DFT results

1. monoclinic ZnMoO4·H2O (space group #15): HSE06 hybrid DFT calculated electronic band gap 4.88 eV